Formula, Symmetry, Method, Result
Heusler LiNi₂Sn, -, PBEsol + SOC, plasma frequency ωp 6.4 eV; r.m.s. band velocity at the Fermi level 0.59 ×10⁶ m/s; ω_log 8.9 meV; λ-weighted rms phonon frequency √⟨ω²⟩ 16 meV; λ⟨ω²⟩ 88 meV²; phonon energy at which the cumulative electron-phonon coupling λ(ω) reaches half its total 9.7 meV
TiCoGa5, P4/mmm, DFT (r2SCAN), plasma frequency along the a axis 5.3 eV; plasma frequency ωp along c 3.6 eV